DFT results

Crystal & Space group & Theory & Remark & Result \\
\hline
Ti5Ni3 & P4/mmm & PBEsol & - & heat of formation -0.32 eV/atom \\
Mn2Fe4AlSn5 & Immm & PBEsol & - & electronic density of states near the Fermi level (within about 0.4 eV) 0.573 states/eV per atom; spin polarization around the Fermi energy -40.90 %; modulus of rigidity (Hill average) 71.84 GPa; modulus of elasticity (Hill average) 181.6 GPa; max. Γ phonon freq. (computed cell) 331.1 1/cm; largest atomic spin magnetic moment 2.410 μ_B \\
CsKCd2OSe2 & Cm & r2SCAN & - & conduction-band effective mass 0.24 m_0 \\
AgIrS2 & P-3m1 & r2SCAN & doubtful & mean high-frequency relative permittivity 14.65; orientationally averaged refractive index in the long-wavelength limit 3.827 \\
B4P2AsSb & P-4m2 & r2SCAN & - & heat of formation -0.10 eV/atom \\
TaWMo2 & C2/m & RPA@r2SCAN & - & heat of formation -0.10 eV/atom \\
FrAgCu2Te2 & C2/m & r2SCAN & - & static εr 7.1 \\
AgLaZnIn2 & I4mm & PBEsol & - & heat of formation -0.39 eV/atom \\